{"formula": "Ti5IrGa2", "sg": "I4/mmm", "xc": "DFT (r2SCAN)", "Fermi-level DOS including spin-orbit effects [per eV per atom]": 0.52}
{"formula": "Mg4Pd2Pt", "sg": "R-3m", "xc": "DFT (r2SCAN)", "Fermi-level DOS including spin-orbit effects [per eV per atom]": 0.36}
{"formula": "CoNi4Ir", "sg": "P-1", "xc": "DFT (r2SCAN)", "Fermi-level DOS including spin-orbit effects [per eV per atom]": 0.84, "cohesive energy with SOC [eV per atom]": 4.88}
{"formula": "Sr3Au4Al4", "sg": "I-43m", "xc": "DFT (r2SCAN)", "Fermi-level DOS including spin-orbit effects [per eV per atom]": 0.59}